Calculated properties

r2SCAN gives a B-for-P substitution (BP) in zincblende GaP [F-43m, #216] a distance from the B atom to its nearest neighbour, Ga (charge -1) of 2.07 Å, a displacement of the B atom from the lattice site (charge -1) of 0.01 Å, a distance from the B atom to its nearest neighbour, Ga (charge -2) of 2.07 Å and a displacement of the B atom from the lattice site (charge -2) of 0.03 Å.
binary-encounter-Bethe (BEB) theory on Hartree-Fock orbitals with an ωB97M-V threshold predicts that gaseous ZrCpF3 (name: (cyclopentadienyl)trifluorozirconium) (remark: not checked against measurements; Hartree-Fock's electronic state may differ from DFT's) has a peak total electron-impact ionization cross section of 15.6 Å² and an electron energy at the peak of the ionization cross section of 92 eV.
r2SCAN-D4//ωB97X-D3(BJ) gives the gas-phase ligand exchange Ti(N(CH3)2)4 + BH3 → TiH(N(CH3)2)3 + BH2N(CH3)2 (remark: not checked against measurements) a reaction enthalpy at 298 K of -69.5 kJ/mol.
r2SCAN gives an O atom (neighbours Ga at 1.86 Å (which has 3 O), Ga at 1.88 Å (4 O), Ga at 1.89 Å (4 O); 5.42 Å from the defect) at an O vacancy holding one H (charge 0; as H on metal; the missing O was bonded to 2 Ga and 1 Zn; nearest metals Ga at 1.9 Å, Ga at 2.0 Å, Zn at 2.1 Å, Ga at 2.6 Å and Zn at 3.1 Å) in amorphous Ga-Zn oxide (Ga:Zn = 2:1) (remark: a learned potential made the glass; this form is never the stable one in HSE06) a net s spin on the atom (in its PAW sphere) of 0.007 electrons and a net p spin on the atom (in its PAW sphere) of 0.042 electrons.
r2SCAN+rVV10 gives ReF<sub>6</sub> on hydroxylated α-Al<sub>2</sub>O<sub>3</sub>(0001) with 15.3 bridging OH per nm² (coverage 0.73 per nm², intact) (remark: a bond of the surface opens) a deformation energy of the surface of 3.93 eV, a deformation energy of the adsorbate of 3.41 eV, an interaction energy of the deformed adsorbate and surface of -8.58 eV and a nonlocal dispersion term of the adsorption energy of -0.43 eV.
PBEsol ΔSCF on r2SCAN+rVV10 geometries predicts that a surface Ni atom (bonded to 5 Si, and to Mo of the adsorbate; level with the adsorbate-free surface's top heavy atom) beside reacted Mo(CO)6 (split into C5MoO5 (on Ni and Si) and CO (on Ni)) on bare NiSi(010), in the setting Pnma, whose b is the shortest axis (coverage 0.89 per nm²) (remark: its lab check passed, but had no case like this; the thin slab distorts; the surface is metastable, as it has a lower form; its calibration, in a metal, may not carry over; other products may be lower) has a core-level Ni 2p3/2 binding energy (from the Fermi level, calibrated to one measured line) of 852.77 eV.
rev-vdW-DF2 gives the reaction CH3CC* → CH2CC* + H* on Co/Si-terminated CoSi(100) (remark: not checked against measurements) a reaction energy (each species adsorbed separately) of 0.53 eV.
RPBE//rev-vdW-DF2 gives the reaction BC* → B* + C* on Ni-terminated δ-Ni2Si(100) (axes b < a < c) (remark: not checked against measurements) a reaction energy (each species adsorbed separately) of 0.56 eV.
ωB97M-V without VV10//ωB97X-D3(BJ) predicts that gaseous CrBr4 (name: chromium tetrabromide) (remark: not checked against measurements) has a mean static electronic polarizability of 19.3 Å³.
r2SCAN ΔSCF gives an In atom (with a share of the trapped electrons; neighbours O at 2.10, 2.11, 2.16 and 2.29 Å; nearest metal In at 3.20 Å; 2.28 Å from the defect) at an O vacancy (charge 0; the missing O was bonded to 3 In; nearest metals In at 1.8 Å, In at 2.3 Å, In at 2.3 Å, In at 3.1 Å and In at 3.6 Å) in amorphous InGaZnO_x (In/Ga/Zn molar ratio 10/1/1) (remark: not checked against measurements; a learned potential made the glass; it may ionize in a larger cell) a core-level In 3d binding-energy shift (relative to its element's mean in the defect-free film) of -0.25 eV.
PBE0-D3(BJ)/SMD//B3LYP-D4 with no outer waters gives the aqueous conversion of [Zn(H2P2O7)(H2O)4] (octahedral, singlet, ligand bound by 2 phosphoryl O, protonated at phosphoryl O ×2) to [Zn(H2P2O7)(H2O)5] (octahedral, singlet, ligand bound by 1 phosphoryl O, protonated at phosphoryl O ×2) (balanced by liquid water; ligand, in any protonation state: pyrophosphate) (remark: not checked against measurements) a standard Gibbs energy change at 25 °C of 6.8 kJ/mol.
PBEsol gives a 5-atom Cu cluster on Mo(110) (unreacted with the surface) (remark: the same calculation in r2SCAN+rVV10 missed its lab check) an energy of the heaped or upright form less the flat-lying form of 0.99 eV.
HSE06 on r2SCAN geometries gives an O atom (bonded to 2 Ga and 1 Zn; 2.69 Å from the defect) at interstitial H (charge -1; as H on metal; nearest metals Ga at 1.6 Å, Zn at 2.0 Å, Ga at 2.8 Å, In at 3.0 Å and Ga at 3.3 Å) in InGaZnO<sub>4</sub> in the amorphous phase (remark: such values missed their lab check; a learned potential made the glass; usually not the lowest form at this charge; includes a lasting rearrangement of the glass) a quadrupole coupling C_Q of ¹⁷O of 5.48 MHz.
r2SCAN on HSE06 geometries gives an O vacancy (VO) in hafnon (HfSiO<sub>4</sub>) (charge -1, spin 1/2, about Cs symmetry, nucleus: O with 1 Si at 1.59 Å and 2 Hf at 2.02 to 2.76 Å, 2.76 Å from the atom with the most spin) (remark: this charge is never the stable one; in a test radical the isotropic part was over 25% off the all-electron value) an isotropic ¹⁷O hyperfine coupling a of -13.6 MHz and an axial ¹⁷O hyperfine coupling b (A∥ = a + 2b) of -1.87 MHz.
B3LYP-D4/C-PCM with 12 explicit outer waters gives aqueous [Ru(C2H4NO2)(OH)(H2O)3]⁺ (octahedral, doublet, ligand bound by 1 amine N and 1 carboxyl O; ligand, in any protonation state: glycinate) a mean bond length from Ru to the ligand's carboxyl O of 2.024 Å, a mean bond length from Ru to the ligand's amine N of 2.078 Å, a mean bond length from Ru to hydroxide of 1.961 Å, a mean bond length from Ru to water of 2.119 Å, a number of hydrogen bonds donated to the outer waters of 7 and a number of hydrogen bonds accepted from the outer waters of 4.
RPBE//r2SCAN+rVV10 predicts that the etch step (*Si)GeBr3 → *SiBr + GeBr2(g) (GeBr2 leaving) on (111) surface of silicon with one H atop every top-layer Si atom (1.15 nm² cell) (remark: r2SCAN+rVV10 missed its lab check on barriers) has an activation barrier of 0.91 eV and a reverse barrier (from the adsorbed products) of 0.99 eV.
r2SCAN molecular dynamics predicts that one impact of a neutral 35 eV Ar atom on fluorinated m-HfO<sub>2</sub>(-111) (18.3 F/nm²) (incident along the normal, aimed at a point 0.1 Å from the middle of the widest gap between the top atoms, on a line that passes 1.73 Å from F 1.0 Å above the top and 1.85 Å from F 0.3 Å above the top, slab at 0 K, depths below the host's highest atom, negative above it) (remark: one trajectory, not a mean) has a gain in potential energy (at 1 fs) of -0.03 eV, a gain in potential energy (at 6 fs) of -0.01 eV, a gain in potential energy (at 11 fs) of 0.39 eV, a gain in potential energy (at 16.1 fs) of 2.29 eV, a gain in potential energy (at 21.5 fs) of 10.09 eV and a gain in potential energy (at 26.7 fs) of 25.30 eV.
transition-state theory on r2SCAN+rVV10 gives the reaction Ru(cymene)(chd) → C16H21Ru* + H* (by C-H scission; Ru(cymene)(chd) = (1,3-cyclohexadiene)(p-cymene)ruthenium) on amorphous WO3 with 4.1 OH per nm² (a model of tungsten's native oxide) (1.46 nm² cell, gas at 10 Pa) (remark: this method missed its lab check on sticking probabilities; a lower path may exist; an electron probably moves on adsorption; one patch of a glass that a learned potential made; the adsorbed molecule is an ion; the product can fall back, so it assumes a further step that takes 1 s; with estimated vibrations) a log10 of the net rate per site in s⁻¹, ignoring competing reactions (150 °C) of -16.5, a log10 of the net rate per site in s⁻¹, ignoring competing reactions (250 °C) of -16.4, a log10 of the net rate per site in s⁻¹, ignoring competing reactions (350 °C) of -16.3 and a log10 of the net rate per site in s⁻¹, ignoring competing reactions (450 °C) of -16.2.
rev-vdW-DF2 predicts that an ordered monolayer of the phosphonic acid C10H6F17O3P (R-PO(OH)2 → RPO3H* + H*, R = 1H,1H,2H,2H-perfluorodecyl, H* on a surface anion) on pristine (-111) facet of monoclinic-phase ZrO<sub>2</sub> (2.25 molecules per nm², 1 per cell) (remark: not checked against measurements; protons moved, so the layer isn't quite the equation's product) has a reaction energy per molecule (from the uncoated surface and the gas, negative if favourable) of -4.02 eV and a reaction energy per area (from the uncoated surface and the gas, negative if favourable) of -9.1 eV/nm².
r2SCAN predicts that a H–O defect pair (H<sub>i</sub>–O<sub>i</sub>) in diamond-cubic Ge (at the measured lattice, charge +1, C2 symmetry, local vibrational mode: the 2nd highest of 5, a bend or wag of H across its bond to O) has an isotope shift of the harmonic wavenumber (D in place of the defect's H) of -283.4 cm-1, a harmonic H/D wavenumber ratio (D in place of the defect's H) of 1.343 and an isotope shift of the harmonic wavenumber (¹⁸O in place of ¹⁶O at the defect's O) of -3.8 cm-1.
PBEsol gives the band of the Hf-O stretch of O bonded to C and Hf (2 modes per cell) at the reacting site after the step O-H* + Hf(OMe)4 → O-Hf(OMe)3* + MeOH on α-cristobalite SiO<sub>2</sub>(101) slab bearing 4.9 single silanols (≡Si-OH) per square nanometer of surface (1.6 nm² cell) (remark: the product may have lower forms) a mean length of the stretching bonds of 1.960 Å.
r2SCAN gives the (21-32)-twin boundary in WC-prototype MoP (remark: not checked against measurements) a work of separation to the crystal's plain, relaxed faces of 2.65 J/m² and a work of cleaving the perfect crystal on the boundary's planes of 4.61 J/m².
r2SCAN+rVV10 gives an inhibitor layer of (diethylamino)trimethylsilane (bound by SiMe3(NEt2) → SiC7H18N* + ½ H2) on clean Ru(0001) surface (1.57 nm² cell, 0.6 molecules per nm²) (remark: a molecule has in effect broken) a mean length of the Si-Ru bonds to the surface of 2.65 Å, a mean length of the C-Ru bonds to the surface of 2.10 Å, a mean length of the N-Ru bonds to the surface of 2.23 Å, a mean Bader charge of a molecule's largest adsorbed fragment of -0.24 e and a change in the cell's dipole moment from the uninhibited surface (positive if its positive end points outward) of 1.01 e Å.
ωB97M-V//ωB97X-D3(BJ) gives formation of the SbH<sub>2</sub>⁻ product ion from gas-phase SbH<sub>2</sub>(SiH<sub>3</sub>)⁻ by SiH<sub>3</sub> loss (remark: not checked against measurements; the ion is at best metastable) a dissociation energy at 0 K of 1.01 eV.
harmonic transition-state theory on rev-vdW-DF2 predicts that the dissociation of MoO(NH<sub>3</sub>)Cl<sub>4</sub>* into MoOCl<sub>4</sub>* and NH<sub>3</sub>* on Mo/N-terminated β-Mo<sub>2</sub>N(001) (remark: this method missed its lab check on barriers; the program warned about an electronic state; only an estimate, as no saddle converged; further bonds break past the saddle) has a log10 of the backward rate constant in s⁻¹ (300 °C, per site at unit coverages) of -1.7.
ωB97M-V//ωB97X-D3(BJ) gives the FeCl(CO)<sub>3</sub>⁻ + CO channel of dissociative attachment to FeCl(CO)<sub>4</sub> in the gas phase (remark: not checked against measurements; the double hybrid and the other functionals disagree) a thermochemical threshold energy at 0 K of -1.64 eV.
BEEF-vdW on rescaled rev-vdW-DF2 geometries predicts that Cl_Si in IrSi(011) (Si termination, depth 2.7 Å) (axes b < a < c) (remark: the same calculation in rev-vdW-DF2 missed its lab check on pure metals; a whole plane shifted sideways, so it may depend on the slab's size) has a substitution energy (Cl taken from gaseous HCl minus ½ H2, Si returned to solid Si) of 4.85 eV.
r2SCAN gives an extra La atom in amorphous ZrO2 (charge +3, mean over cells' lowest sites) (remark: a learned potential made the glass) a Bader charge of La of 2.20 e and a net spin moment of 0 μB.
PBEsol predicts that the Ru adatom on a CsCl-type RuSi(211) surface terminated by both Ru and Si atoms (ideal cut) (remark: not checked against measurements; its lowest form is Ru on Si's site plus Si adatom; uses lower magnetic states in which it wasn't relaxed; this ideal face wouldn't be stable in equilibrium) has an effective formation energy (against the bulk, stoichiometric crystal at 300 °C) of 1.95 eV.
ωB97M-V/SMD//B3LYP-D4 gives the second transition state in the aqueous cleavage of the Si-H bond of Si(OSiH3)(SiH3)(OH)-H (a cluster model of silicon with oxygen) by HF (3 further explicit waters, etchant at 1 mol/L, associative path; at this point: Si-H breaks and 3 H transfers) a Si-H Wiberg bond order (bond to the leaving group) of 0.42, an intrinsic atomic orbital charge on the central Si of 1.41 e and an intrinsic atomic orbital charge on the leaving H of -0.29 e.
ωB97M-V//r2SCAN+rVV10 predicts that HCl/MgO(100), clean surface (coverage 0.71 per nm², reacted: split into Cl (on Mg) and H (on O), 1 Cl-H bond opened) (remark: not checked against measurements) has a reactive adsorption energy from the gas (negative if exothermic) of -1.30 eV.
HSE06 on r2SCAN geometries predicts that an H atom (neighbours Zn at 1.68 Å (which has 4 O), Zn at 1.73 Å (4 O); nearest O at 2.52 and 2.57 Å) at interstitial H (charge -1; as H on metal; nearest metals Zn at 1.7 Å, Zn at 1.7 Å, Zn at 2.6 Å, In at 3.0 Å and Zn at 3.1 Å) in amorphous ternary oxide containing indium and zinc in a mole ratio of 1 to 3 (remark: such values missed their lab check, which had only other elements; a learned potential made the glass; usually not the lowest form at this charge; includes a lasting rearrangement of the glass) has a quadrupole coupling C_Q of ²H of 0.078 MHz and a field-gradient asymmetry η of 0.08.